Simulation summary

rhombohedral BrCu<sub>2</sub>H<sub>3</sub>O<sub>3</sub> (R-3m, #166) by rSCAN -> DOS within ~0.4 eV of E<sub>F</sub> 0.419 states/eV per atom
tetragonal Mo<sub>2</sub>O<sub>7</sub>Pb<sub>3</sub> (I4/mmm, #139) by PBEsol -> DOS within ~0.4 eV of E<sub>F</sub> 0.420 states/eV per atom
monoclinic Al<sub>3</sub>As<sub>8</sub>B<sub>5</sub> (Cm, #8), +2% biaxial (010) strain at constant perpendicular cell length by r2SCAN+D4 -> DOS within ~0.4 eV of E<sub>F</sub> 0.086 states/eV per atom
rhombohedral Mn<sub>2</sub>OS (R-3m, #166), in the ferromagnetic phase by r2SCAN -> DOS within ~0.4 eV of E<sub>F</sub> 0.400 states/eV per atom, spin polarization ratio near the Fermi energy 20.64 %, maximum spin magnetic moment on a single atom 4.174 Bohr magnetons